Computed values

Within PBEsol, ordered Cd0.6Zn0.4Se0.8Te0.2 (Cm, monoclinic) is found to have a calculated band-gap energy of 0.53 eV.
Within HSE06, ordered In0.5Ga0.25Al0.25Sb (Amm2, orthorhombic) is found to have an E_form of -0.23 eV per atom.
VAsP (C2/m, monoclinic) was studied in r2SCAN, where its Hill-averaged shear modulus G_H equals 106.6 GPa, its VRH Young's modulus equals 255.0 GPa, its isotropic Poisson ratio (VRH) equals 0.196, its aggregate compressional wave velocity V_P equals 6.973 km/s, its polycrystalline shear wave velocity equals 4.287 km/s and its θ_D^el equals 571.5 K.
Mg4CuAg2 (R-3m, rhombohedral) was studied in PBEsol (remark: without LO-TO splitting), where its highest Γ-point phonon frequency equals 260 cm^-1.